{"formula": "In4As3P", "sg": "P-43m", "case": "P vacancy", "xc": "r2SCAN+rVV10 with HSE06 band edges", "remark": "further charges may be stable", "(+/−) level relative to the valence band maximum [eV]": 0.64, "(+/−) level's depth below the conduction band minimum [eV]": 0.01}
{"formula": "A-type lanthanum oxide", "case": "V_La-Y_La complex", "xc": "HSE", "remark": "the host may rearrange around Y_La–v_La(0); the host may rearrange around Y_La–v_La(-1)", "(0/−) level relative to the valence band maximum [eV]": 0.92, "(0/−) level's depth below the conduction band minimum [eV]": 4.38}
{"formula": "monoclinic gallium oxide", "case": "Hᵢ-C_O complex", "xc": "r²SCAN", "remark": "C_O–H_i(+5) may not be converged; the host may rearrange around C_O–H_i(+5)", "(5+/3+) level relative to the valence band maximum [eV]": 0.63}
{"formula": "zirconium trisulfide (ZrS₃)", "sg": "Cmcm, orthorhombic", "case": "As_S, 8g site at (0.2, 0.91, 0.25)", "xc": "r2SCAN+rVV10 with HSE06 band edges", "(3+/2+) level relative to the valence band maximum [eV]": 0.19, "(3+/2+) level's depth below the conduction band minimum [eV]": 1.63, "(2+/+) level relative to the valence band maximum [eV]": 0.35, "(2+/+) level's depth below the conduction band minimum [eV]": 1.47, "(+/0) level relative to the valence band maximum [eV]": 0.79, "(+/0) level's depth below the conduction band minimum [eV]": 1.03}